{"compound": "RhSbSe", "space_group": "P2_13, no. 198", "method": "AMSET without the carriers' screening of phonons (r²SCAN's bands fitted to HSE06's, with spin-orbit coupling)", "hole drift mobility μ computed using AMSET at a carrier density of 10¹⁹ cm⁻³ and 600 K [cm² V⁻¹ s⁻¹]": 113}